Calculated properties

## Pt2Ge (space group I4/mmm)
r²SCAN results
remark: without LO-TO splitting
top optical phonon: 224 cm-1

## NaIn₃P₂Te₂ (space group P4̄m2), (001) in-plane biaxial strain of -1%
GGA-PBEsol results
remark: without LO-TO splitting
top optical phonon: 310 cm-1

## 1T-HfSe₂
r2SCAN+D3(BJ)+SOC results
volume: 25.2 Å³/atom

## Cu3In (space group I4/mmm)
r2SCAN+rVV10 results
volume: 13.6 Å³/atom

## ZnIn₂GeN₄ (space group I4̄2m)
rSCAN results
calculated smallest direct gap: 0.821 eV

## Ba₄O₃ (space group P4̄3m)
BEEF-vdW results
energy of formation: -2.22 eV/atom

## CaGa₃Al₄ (space group P4/mmm)
HSE12 results
volume: 19.7 Å³/atom

## WO₃ (space group P4̄2₁m), (100) in-plane biaxial strain of -0.75%
TM results
remark: doubtful: the cells may differ in a second way, such as a distortion that only some of them made, so their differences needn't come from the stated change
energy relative to the unstrained cell: -3.939 meV/atom

## Cd₃Zn₄S₇ (space group R3m)
HSE results
calculated band gap: 2.43 eV

## SrNiCuSi (space group P6₃mc)
GGA-PBEsol results
lowest optical phonon at the zone centre (negative if imaginary): 49.18 cm⁻¹
resistivity from phonons at 300 K (in the basal plane): 8.618 μΩ cm
resistivity from phonons at 300 K (along c): 100.2 μΩ cm
electron-phonon coupling constant λ: 0.281
electrons' mean free path at 300 K: 10.63 nm

## CuAs (space group P3̄m1)
HSE results
remark: doubtful: it includes the strain energy of another functional's geometry
energy of formation: 0.12 eV/atom

## Fe₈Al (space group I4/mmm)
DFT-LDA results
density of states within about 0.2 eV of the Fermi level: 1.214 states/eV per atom
spin polarisation near the Fermi level: 6.80 %
largest spin moment on one atom: 2.127 μB

## stannite Cu₂ZnGeTe₄
HSE results
volume: 27.5 Å³/atom

## LaPtNi (space group Imma)
HSE results
calculated band gap: 0.00 eV

## V₂MoO₈ (space group Cmm2), uniaxially strained by +1% along [100]
GGA-PBEsol results
lowest optical phonon at the zone centre (negative if imaginary): -165.4 cm⁻¹

## La3AuS6 (space group P-1), -3.6% biaxial strain in the (001) plane
PBE0 results
remark: without LO-TO splitting
top optical phonon: 374 cm-1